DFT results

Compound  Space group  System  Theory  Remark  Result
Co₂AlSi  Fm3̄m  no spin  OFR2  -  DOS within ~0.4 eV of E_F 0.771 states/eV per atom; ΔE vs. the FM-initialized calculation 88.04 meV per Co atom
Pd₃Ni₃Ag₂AuGa₆  R3  -  vdW-DF2  -  DOS within ~0.4 eV of E_F 0.465 states/eV per atom
Mn₅Si₃  P6₃/mcm  +0.5% biaxial strain in the (0001) plane  revTPSS  doubtful: the average over energy may be far from the value at the Fermi level itself, and can even change the other way  DOS within ~0.4 eV of E_F 1.063 states/eV per atom
Ti₄InAs₃  P6₃/mmc  +2% biaxial strain in the (11-20) plane  mBEEF  -  DOS within ~0.4 eV of E_F 0.667 states/eV per atom
Cr3C  Pnma  -  r2SCAN+rVV10  -  DOS within ~0.4 eV of E_F 0.758 states/eV per atom
YZnAl  P6₃/mmc  on the lattice of YZnSn  GGA-PBEsol  -  DOS within ~0.4 eV of E_F 0.640 states/eV per atom
Mo₅Ge₃  I4/mcm  +2.25% shear strain between [100] and [001]  DFT-LDA  -  DOS within ~0.4 eV of E_F 0.672 states/eV per atom
MnAg₃Se₄  I4̄2m  spins alternating (101) planes  r²SCAN  -  DOS within ~0.4 eV of E_F 0.489 states/eV per atom; maximum local spin moment 2.941 μ_B
Sc₈Ru₂ZnHg  I4/mmm  -  r²SCAN  -  DOS within ~0.4 eV of E_F 0.863 states/eV per atom; spin polarisation in the vicinity of the Fermi level 32.33 %; maximum local spin moment 0.295 μ_B
Rh₂ZnPdBi₈  I4/mmm  -  HSE  -  DOS within ~0.4 eV of E_F 0.290 states/eV per atom
Nb₄Co₃Ni₃Cu₂  Pm  -0.8% biaxial strain in the (001) plane  GGA-PBEsol  -  DOS within ~0.4 eV of E_F 1.203 states/eV per atom; energy relative to the unstrained structure 2.109 meV/atom; mean biaxial stress (tension positive) -3.436 GPa
Ta₄ZrTe₁₀  R3m  -  r2SCAN+rVV10  -  DOS within ~0.4 eV of E_F 0.634 states/eV per atom
La₄FeCuCo₂Ge₈  Cm  at 2.5 GPa  HSE  -  DOS within ~0.4 eV of E_F 0.300 states/eV per atom
BeCu2PbSe4  Ama2  +3% shear strain between [010] and [001]  GGA-PBEsol  -  DOS within ~0.4 eV of E_F 0.411 states/eV per atom; energy relative to the unstrained structure 1.555 meV/atom; shear component of the stress tensor 0.710 GPa
CeIr₃  R3̄m  +1.6% uniaxial strain along [11-20]  GGA-PBEsol  -  DOS within ~0.4 eV of E_F 1.528 states/eV per atom; energy relative to the unstrained structure 1.718 meV/atom; uniaxial normal stress (compression negative) 2.440 GPa
Nb₈Ni₃Pt  C2/m  -  r²SCAN  -  DOS within ~0.4 eV of E_F 0.808 states/eV per atom; modulus of rigidity (Hill average) 67.24 GPa; modulus of elasticity (Hill average) 181.2 GPa; Hill-averaged Poisson ratio 0.347; v_L (polycrystal) 5.424 km s⁻¹; aggregate shear-wave velocity V_S 2.625 km s⁻¹
CoPd₄  I4/m  spins alternating (001) planes  r²SCAN  -  DOS within ~0.4 eV of E_F 1.466 states/eV per atom; maximum local spin moment 2.322 μ_B
Mo₂PtNiSi₂  F4̄3m  -  r²SCAN  -  DOS within ~0.4 eV of E_F 0.650 states/eV per atom; spin polarisation in the vicinity of the Fermi level 50.41 %; maximum local spin moment 1.228 μ_B
Fe₃Au₈  C2/m  no spin  rVV10  -  DOS within ~0.4 eV of E_F 1.705 states/eV per atom
C₁₀H₆Cl₂AuI₄N₂  P1̄  -2% biaxial strain in the (001) plane  r2SCAN+D3(BJ)  -  DOS within ~0.4 eV of E_F 0.112 states/eV per atom; energy relative to the unstrained structure 0.721 meV/atom; mean biaxial stress (tension positive) -0.316 GPa
Ti₇W₅  Cmmm  +3% biaxial strain in the (001) plane, other dimensions held  r²SCAN  -  DOS within ~0.4 eV of E_F 1.374 states/eV per atom; energy relative to the unstrained structure 30.10 meV/atom; mean biaxial stress (tension positive) 9.691 GPa
ZrSn₃S₆Te₂  P3m1  -  rev-vdW-DF2  -  DOS within ~0.4 eV of E_F 0.261 states/eV per atom
BaPtPb  P2₁3  on the lattice of BaPtGe  WC  doubtful: the average over energy may be far from the value at the Fermi level itself, and can even change the other way  DOS within ~0.4 eV of E_F 0.358 states/eV per atom
Ir4CuAuZn6  C2/m  C2/m order  GGA-PBEsol  doubtful  DOS within ~0.4 eV of E_F 0.259 states/eV per atom